VSn$_2$S$_2$Se$_4$ (P3m1) by r2SCAN+rVV10 (remark: without LO-TO splitting) => highest zone-center phonon 334 cm⁻¹
Ba2GaSbO6 (Fm-3m) by PET-OMAD-S (machine-learned potential) (remark: without LO-TO splitting) => highest zone-center phonon 692 cm⁻¹
Al$_2$TeSe$_4$ (I4/m), P = 0.5 GPa by DFT (PBEsol) (remark: without LO-TO splitting) => highest zone-center phonon 405 cm⁻¹
Li$_3$H$_3$N$_2$ (Pm) by N12 (remark: without LO-TO splitting) => highest zone-center phonon 3485 cm⁻¹